Computed values

According to LAK on r2SCAN geometries, an O atom (bonded to 3 In and 1 Ga; 2.57 Å from the defect) at an O vacancy holding two H (charge 0; as two H on metals; the missing O was bonded to 3 In; nearest metals In at 1.9 Å, In at 2.1 Å, In at 2.3 Å, In at 3.1 Å and Ga at 3.4 Å) in amorphous indium gallium zinc oxide with an atomic ratio of In:Ga:Zn = 2:1:1 (remark: such values missed their lab check; a learned potential made the glass) has a ¹⁷O quadrupolar coupling constant C_Q of 1.84 MHz.
At the r²SCAN level, diffusion of nitrogen atoms through the body-centred cubic tantalum lattice (remark: this method missed its lab check) shows an activation enthalpy of diffusion, including any defect formation enthalpy of 1.55 eV.
According to r²SCAN, anion-doped polar o-HfO2 with 1.56% of the anion sites occupied by C and 1.56% of the O sites vacant as charge compensation (unstrained Hf32CO62 supercell) (remark: not checked against measurements) has a mean high-frequency relative permittivity of 4.83.
According to optB86b-vdW on r2SCAN geometries, vacancy-mediated migration of antimony in RuAl (ruthenium monoaluminide) (space group Pm-3m) (substituting for Al, as a complex with a vacant Al site) (remark: the same calculation in r2SCAN missed its lab check; a structure wasn't relaxed in its final electronic state; the vacancy wasn't relaxed in its final electronic state) has an extrinsic diffusion activation energy (fixed vacancy concentration) of 2.91 eV.
At the r²SCAN level, carbon in an interstitial position (C_i) in ordered Ga0.25Al0.75P (space group P-43m) (alloy with an ordered atomic arrangement) shows a minimum C–P interatomic distance in charge state +2 of 1.63 Å, a minimum C–P interatomic distance in charge state +1 of 1.66 Å, a minimum C–P interatomic distance in charge state 0 of 1.70 Å, a minimum C–P interatomic distance in charge state -1 of 1.77 Å and a minimum C–P interatomic distance in charge state -2 of 1.85 Å.
At the r²SCAN level, I_i migration in Ni3Si (trinickel silicide) (space group Pm-3m) (I substituting for Si and displacing it when at rest, top saddle along the 3D diffusion path, I bonded to 8 Ni and 2 Si, host Ni shifted off ideal lattice positions) shows a shortest I-Ni interatomic distance of 2.19 Å, a shortest I-Si interatomic distance of 2.52 Å and a distance from I to the nearest ideal Ni lattice site (vacant) of 1.06 Å.
According to ωB97M-V/C-PCM//B3LYP-D4, aqueous Si-O scission with HF2⁻ as the etching species (Si(OH)2F-OSi(OH)3 cluster for SiO2) (with 4 extra explicit water molecules and 1 M etchant, via an associative route) (remark: this method missed its lab check; the change with temperature is unreliable; the vibrations don't confirm a saddle) has a log10 of the Eyring rate constant per bond (s⁻¹) at 80 °C and 1 M etchant of 7.4.
According to PBEsol at r2SCAN's lattice, the sulfur–titanium complex (S_C–Ti_Si) in 4H-carborundum (space group P6_3mc) (4H phase, defect charge +1, point group Cs but approximately C3v) has an average distance between the defect S atom and 3 neighboring Si atoms of 2.184 Å.
According to PBEsol + non-self-consistent spin-orbit coupling on rescaled r2SCAN geometries, a self-supporting film (orientation (100), thickness 0.64 nm) of W2N (ditungsten nitride) (space group I4_1/amd) (3-monolayer film, J ∥ [001], 300 K) (remark: not checked against measurements) has a width-normalised ballistic conductance for a chemical potential shift of -0.2 eV of 3.12 G₀/nm, a width-normalised ballistic conductance for a chemical potential shift of -0.1 eV of 3.80 G₀/nm, a width-normalised ballistic conductance for a chemical potential shift of +0.1 eV of 2.50 G₀/nm and a width-normalised ballistic conductance for a chemical potential shift of +0.2 eV of 3.62 G₀/nm.
At the r²SCAN level, an O atom (bonded to 4 Zn; 3.96 Å from the defect) at interstitial H (charge +1; as a hydroxyl; nearest metals Ga at 2.4 Å, Zn at 2.5 Å, Zn at 2.6 Å, Zn at 2.8 Å and Ga at 2.9 Å) in a-Ga-Zn-O (cation ratio Ga:Zn = 1:2) (remark: such values missed their lab check; a learned potential made the glass; includes a lasting rearrangement of the glass; the sign means little, as η is near 1) shows a ¹⁷O quadrupolar coupling constant C_Q of -1.45 MHz and a quadrupole asymmetry parameter η of 0.93.
According to ωB97M-V/C-PCM//B3LYP-D4, the aqueous-phase reaction of Sc(OH)2(OScCl2(H2O))(H2O) with H2O2 to give ScCl2(OOH)(H2O) and Sc(OH)3(H2O) (undissociated solutes at 1 mol L⁻¹ in pure water, no explicit solvent molecules) (remark: checked against only a few measurements) has a ΔG of reaction (25 °C) of 23.9 kJ/mol.
According to RPBE on r2SCAN+rVV10 geometries, a shorted capacitor of polar (Pca21) Hf0.5Zr0.5O2 (111) between Ru(0001) electrodes (6 cation planes thick, ordered alloy, hcp Ru strained to fit the film, abrupt single-domain model, polarization counted from cubic fluorite, with Sn in place of all the outermost cations at its top interface, polarized away from the top interface) (remark: not checked against measurements; the film became distorted at an interface) has an E⊥ in the film (normal to the film plane, negative if opposing P) of -2.5 MV/cm.
At the r2SCAN+rVV10 level, a free-standing (0001) film of 2 cation layers cut from wurtzite (P63mc) AlN (2×2 cell, with 3 × (F⁻ added on the positive face and H⁺ added on the negative face) per 33 Å² cell) (remark: not checked against measurements) shows an effective co-ordination number of cation layer 1, counting inwards from the face with positive bound polarisation charge of 4.6.
At the rev-vdW-DF2 level, the band of the symmetric Hf-N stretch of N bonded to two C and Hf (mixed with the rock of CH3 bonded to N; symmetric N-C stretch of CH3 bonded to N; one mode per cell) at the reacting site after the step La-O-H* + Hf(NMe2)4 → La-O-Hf(NMe2)3* + HNMe2 (earlier: LaCp3 binds at O-H and loses Cp as CpH, then H2O replaces the grafted group's Cp with OH, releasing CpH (twice)) on (101)-oriented alpha-cristobalite SiO2 with 4.9 Q3 Si-OH surface sites per nm² (1.6 nm² supercell) (remark: such values missed their lab check in r2SCAN+rVV10; other bonds also changed, which the equation doesn't show; the product may have lower forms) shows a harmonic normal-mode frequency of 520 cm-1.
According to r²SCAN, S trapped at a vacancy of Co in CoSi (space group P213) (S next to 3 Co and 5 Si) has a Bader charge on S of -1.27 e and a S Bader volume of 14.7 Å3.
At the r2SCAN-D4/SMD//B3LYP-D4 level, the aqueous cleavage of the Al-N bond of Al(OH)F(H2O)-NHAl(OH)2(H2O) (a cluster model of AlN) by F⁻ (3 further explicit waters, etchant at 1 mol/L, a path on which the metal first binds the new group) (remark: this method missed its lab check; the change with temperature is unreliable; the metal has fewer neighbors than in many solids, so may react far more easily than its film; the metal may hold too few waters; ωB97M-V's barriers on metals are below measured ones; forms with a further bridge, which can be much lower, were left out) shows a log10 of the Eyring rate constant per bond (s⁻¹) at 80 °C and 1 M etchant of 6.3.